Simulation summary

Compound & Space group & Functional & Volumetric mass density [g/cm3] & Crystal binding energy relative to isolated atoms [eV atom⁻¹] \\
\hline
Pt15TcS16 & I-4 & DFT-r2SCAN & 10.59 & 4.80 \\